orthorhombic InB3O6 [Ibam, orthorhombic] by r2SCAN -> rigidity modulus 60.8 GPa, modulus of elasticity 162 GPa, Poisson coefficient 0.33, mass density 4.37 g/cc, inverse volume compressibility 155 GPa, universal anisotropy 0.93